Within PBEsol on HSE06 geometries, the complex formed by a substitutional F impurity at the O site and interstitial H in θ-aluminium oxide (charge -1, spin 1/2, on the O site with 3 Al at a mean 1.83 Å, about C1 symmetry, nucleus: F with 3 Al at 1.88 to 2.02 Å and 1 H at 2.05 Å, part of the defect, 1.93 Å from the atom with the most spin) (remark: this charge is never the stable one) is found to have a spin density integrated over the atom's Voronoi cell of 0.059 electrons. Within ωB97X-D3(BJ), the reactant complex of the gas-phase protolysis HfF4 + CH3C(O)OH → Hf(CH3C(O)O)F3 + HF (singlet) is found to have a H–F distance (bond formed in the reaction) of 1.63 Å and a MBO(H–F) for the bond formed during the reaction of 0.11. The band of the symmetric C-H stretch of CH3 bonded to Si (3 modes per cell) at the reacting site before the step O-SiMe3* + SiCl4 → O-SiCl3* + SiMe3Cl (earlier: SiMe3(NMe2) binds at O-H and loses NMe2 as HNMe2) on α-cristobalite SiO₂(101) with a single-silanol density of 4.9 nm⁻² (1.6 nm² supercell) was studied in r2SCAN+rVV10 (remark: not checked against measurements), where its infrared band strength per cell for out-of-plane polarisation equals 2.1 km/mol. Within harmonic transition-state theory on rev-vdW-DF2, the dissociation of Ni(CH₂CHCH₂)₂* into Ni(CH₂CHCH₂)(CH₂CHCH)* and H* on the Si-terminated NiSi₂(111) surface precovered with 15.6 Si atoms/nm² (1.15 nm² surface supercell) (remark: this method missed its lab check on clean surfaces' barriers; the surface itself rearranges; the layer rearranges into a higher form than its reference, and a lower one may exist; may be too fast, as any rise to the separated fragments isn't counted) is found to have a log10 of the rate constant of the forward reaction in s⁻¹ at 200 °C of 1.7, a log10 of the rate constant of the forward reaction in s⁻¹ at 300 °C of 3.7, a log10 of the rate constant of the forward reaction in s⁻¹ at 400 °C of 5.1 and a log10 of the reaction probability per incident gas molecule at 300 °C of 0.0. Within r2SCAN+rVV10, Zn2 cluster on Cu(100) (minimum-energy piled-up or vertical arrangement) is found to have a min. d(Zn–Zn), intracluster of 2.51 Å, a shortest interatomic distance to Cu in the surface of 2.43 Å, a cluster net charge from Bader analysis of 0.23 e, a ms of the cluster (Hirshfeld, net) of 0.0 Bohr magnetons and an adhesion energy from a single-point free-cluster reference at the supported geometry (positive if bound) of 2.31 eV. an O vacancy near the interface of SiO₂-on-Si(001) (structure model 3) (2.0 Å into the amorphous SiO2 from interface 1, total charge +1, reaction: among the atoms of Si-H-Si, a step that breaks Si-H and forms Si-Si and O-H) was studied in HSE06 + transition-state theory with a kT/h prefactor (remark: one path at one site in one model; a more direct path may be much lower; not checked against measurements), where its base-10 logarithm of the zero-point-corrected forward rate in s⁻¹ at 125 °C equals -20.6 and its base-10 logarithm of the zero-point-corrected forward rate in s⁻¹ at 400 °C equals -6.7. Within transition-state theory with Eckart tunneling on ωB97M-V//ωB97X-D3(BJ), the gas-phase proton-transfer reaction Al(C₂H₅)F₂ + HF → AlF₃ + C₂H₆ (remark: this method missed its lab check on rates; overstated, as the saddle lies below the reactants) is found to have a log₁₀ of the second-order rate constant (cm³ molecule⁻¹ s⁻¹) in the infinite-pressure limit at 100 °C of -10.7, a log₁₀ of the second-order rate constant (cm³ molecule⁻¹ s⁻¹) in the infinite-pressure limit at 200 °C of -11.2, a log₁₀ of the second-order rate constant (cm³ molecule⁻¹ s⁻¹) in the infinite-pressure limit at 300 °C of -11.5 and a log₁₀ of the second-order rate constant (cm³ molecule⁻¹ s⁻¹) in the infinite-pressure limit at 400 °C of -11.7. Within PBEsol on r2SCAN+rVV10 geometries, a free-standing (001) film of 6 cation layers cut from monoclinic (P21/c) HfO2 (2×1 cell, bare, doped with 1 Ca for Hf and 1 O vacancy per 53 Å² cell, dopants in the outermost cation layer) (remark: not checked against measurements) is found to have an E_sol per Ca (rocksalt CaO → monoclinic HfO₂) of -0.955 eV per Ca and a ΔE_vac(doped) − ΔE_vac(undoped) with ΔE_vac taken as dopant-side face minus far face of -0.89 eV.